According to r²SCAN with HSE06 band edges + a hydrogenic model with r²SCAN's band mass, indium incorporated on the zinc sublattice (In<sub>Zn</sub>) in ordered inverse spinel dizinc stannate (P4<sub>1</sub>22, no. 91) (Wyckoff 4a site with 6 O neighbours, mean distance 2.13 Å, under the most favourable growth conditions, Δμ_In = -0.42 eV and Δμ_Zn = -0.48 eV relative to the elemental phases) (remark: not checked against measurements) has a formation energy with Fermi level at valence band top (charge 0) of 0.50 eV.
At the r²SCAN with HSE06 band edges level, niobium incorporated on the cerium sublattice (Nb<sub>Ce</sub>) in ceria (ceric oxide) (growth conditions chosen to minimise the dopant's formation energy, chemical potentials of -2.62 eV (Nb) and -4.6 eV (Ce) referenced to the elements) (remark: not checked against measurements) shows a formation energy with Fermi level at valence band top (charge +1) of -1.86 eV and a formation energy with Fermi level in mid gap of -0.04 eV.